RuRh2Al3 [P4/mmm], neutral aluminum vacancy (V(Al)) (14-fold site), 24-atom cell
functional: PBEsol+DMFT
maximum dynamically screened moment of a d shell in the paramagnetic state: 0.167 μ_B
largest equal-time local magnetic moment of any d shell: 1.419 μ_B

Sc3FeC3 [Cmcm], neutral scandium vacancy (V(Sc)) (site 1 of 2), 28-atom cell
functional: PBEsol+DMFT
maximum dynamically screened moment of a d shell in the paramagnetic state: 0.520 μ_B
largest equal-time local magnetic moment of any d shell: 1.751 μ_B

FeIn2O4 [I41/amd], neutral iron vacancy (V(Fe)), 28-atom cell
functional: PBEsol+DMFT
maximum dynamically screened moment of a d shell in the paramagnetic state: 4.820 μ_B
largest equal-time local magnetic moment of any d shell: 4.837 μ_B

PdNi5 [P-62m]
functional: PBEsol+DMFT
maximum dynamically screened moment of a d shell in the paramagnetic state: 0.421 μ_B
largest equal-time local magnetic moment of any d shell: 1.046 μ_B

MoIr5 [Amm2]
functional: PBEsol+DMFT
maximum dynamically screened moment of a d shell in the paramagnetic state: 0.060 μ_B
largest equal-time local magnetic moment of any d shell: 1.756 μ_B
QP mass enhancement: 1.010

Fe3NiSi4 [R3]
functional: PBEsol+DMFT
maximum dynamically screened moment of a d shell in the paramagnetic state: 0.406 μ_B
largest equal-time local magnetic moment of any d shell: 1.644 μ_B

V2PdAgS4 [P-3m1]
functional: PBEsol+DMFT
maximum dynamically screened moment of a d shell in the paramagnetic state: 0.221 μ_B
largest equal-time local magnetic moment of any d shell: 1.815 μ_B
QP mass enhancement: 1.325

SrCaMnSe3 [Cmcm]
functional: PBEsol+DMFT
remark: not the ground state
maximum dynamically screened moment of a d shell in the paramagnetic state: 4.739 μ_B
largest equal-time local magnetic moment of any d shell: 4.766 μ_B

Mo3VS5Se3 [P3m1], neutral sulfur-on-molybdenum antisite defect (S(Mo)) (site 1 of 3), 36-atom cell
functional: PBEsol+DMFT
maximum dynamically screened moment of a d shell in the paramagnetic state: 0.505 μ_B
largest equal-time local magnetic moment of any d shell: 1.837 μ_B

MoVC2 [P-3m1]
functional: PBEsol+DMFT
maximum dynamically screened moment of a d shell in the paramagnetic state: 0.292 μ_B
largest equal-time local magnetic moment of any d shell: 1.758 μ_B
QP mass enhancement: 1.260

Heusler TaCo2Al, niobium-for-aluminum substitution (Nb(Al)), 1 in 8
functional: PBEsol+DMFT
maximum dynamically screened moment of a d shell in the paramagnetic state: 0.665 μ_B
largest equal-time local magnetic moment of any d shell: 1.743 μ_B

NiPt3Si4Ge4 [P4/mmm]
functional: PBEsol+DMFT
maximum dynamically screened moment of a d shell in the paramagnetic state: 0.034 μ_B
largest equal-time local magnetic moment of any d shell: 0.976 μ_B
QP mass enhancement: 1.013

CuMn2Sn2 [Pmma], Al substituting for Sn (6-fold site), 25% Al
functional: PBEsol+DMFT
maximum dynamically screened moment of a d shell in the paramagnetic state: 2.876 μ_B
largest equal-time local magnetic moment of any d shell: 3.192 μ_B

IrRu8 [I4/mmm]
functional: PBEsol+DMFT
maximum dynamically screened moment of a d shell in the paramagnetic state: 0.127 μ_B
largest equal-time local magnetic moment of any d shell: 1.587 μ_B
QP mass enhancement: 1.188

geikielite (magnesium metatitanate) [R-3], bismuth-for-magnesium substitution (Bi(Mg)), 1 in 8
functional: PBEsol+DMFT
maximum dynamically screened moment of a d shell in the paramagnetic state: 0.813 μ_B
largest equal-time local magnetic moment of any d shell: 1.367 μ_B

FePt2Au(11-20) surface [R-3m], 5.5 Å film
functional: PBEsol+DMFT
maximum dynamically screened moment of a d shell in the paramagnetic state: 2.969 μ_B
largest equal-time local magnetic moment of any d shell: 3.088 μ_B